compound, space group, system, theory, remark, result
third transition state in the aqueous cleavage of the Si-N bond of SiH2(NH2)-NHSiH3 (a cluster model of hydrogen-rich nitride or polysilazane) by water (helped by H3PO4), -, "3 further explicit waters, etchant at 1 mol/L, associative path; at this point: Si-O forms", B3LYP-D4/C-PCM, -, d(Si–N) for the bond to the leaving group 1.976 Å; imaginary-mode frequency νi (magnitude) 111 cm⁻¹; silicon–oxygen separation along the forming bond 2.470 Å; entering group–reaction centre–leaving group angle 88 °
magnesium aluminum oxide spinel, "Fd-3m, no. 227", "Cu_i, μi = μi(pure element) for every species", rev-vdW-DF2 with HSE06 band edges, a lower state may be missing; not checked against measurements, formation energy ΔEf with the Fermi level at the center of the bandgap 4.76 eV; defect charge state q (EF at midgap) 1 e
the gas-phase reaction Al(iPr)3 → AlH(iPr)2 + propene, -, -, transition-state theory on CCSD(T)//PBE0-D3(BJ), not checked against measurements, decadic logarithm of k∞ in s⁻¹ at a temperature of 200 °C -1.1; decadic logarithm of k∞ in s⁻¹ at a temperature of 300 °C 1.3; decadic logarithm of k∞ in s⁻¹ at a temperature of 400 °C 3.0
aluminum nitride, -, "V_N–V_Al center, charge -1, spin 1/2, about Cs symmetry, nucleus: Al with 4 N at 1.85 to 1.91 Å, 3.03 Å from the atom with the most spin, mean of 2 alike", r2SCAN on HSE06 geometries, -, ²⁷Al quadrupolar coupling constant -3.31 MHz; spin-up minus spin-down electron count in the atom's Voronoi cell 0.005 electrons
"beryllium- and tin-codoped wurtzite AlN, with 16.7% and 16.7% of cation sites occupied, respectively", -, "relaxed lattice parameters and positions (zero stress), one Al32Be8Sn8N48 SQS, no configurational averaging", r2SCAN+rVV10, -, "open-circuit LA velocity along c, vL^D 9.36 km/s"
aqueous cleavage of the Ge-S bond of Ge(OH)3-SGeH3 (a cluster model of sulfur-passivated germanium) by F⁻, -, "with 3 extra explicit water molecules and 1 M etchant, via an associative route", ωB97M-V/C-PCM//B3LYP-D4, this method missed its lab check, Gibbs free energy of association of the separated reactants into the reactant complex at 25 °C 6.8 kJ mol⁻¹; free energy of the Ge–F bond-forming transition state TS1 relative to the isolated reactants at 25 °C 26.2 kJ mol⁻¹; Gibbs free energy change for forming the intermediate adduct from the separated reactants at 25 °C 0.2 kJ mol⁻¹; Gibbs free energy of TS2 (Ge–S bond cleavage) relative to the separated reactants at 25 °C 25.0 kJ mol⁻¹; G(product complex) − G(separated reactants) at 25 °C 17.4 kJ mol⁻¹
amorphous 1:1:2 indium-gallium-zinc oxide, -, "Zn atom (bonded to 4 O at 1.92 to 2.05 Å), quenched, defect-free, sample ID 6", LAK on r2SCAN geometries, such values missed their lab check; a learned potential made the glass, ⁶⁷Zn C_Q -21.7 MHz
hydroxylated (1-102) face of α-Al2O3 with 4.1 singly coordinated and 4.1 multiply coordinated OH groups per nm², -, "band of the O-H stretch of hydrogen-bonded OH bonded to three Al (5 modes per cell), lateral cell size 1.2 nm²", GGA-PBEsol, -, mean bond length ⟨r⟩ of the stretching bonds 1.054 Å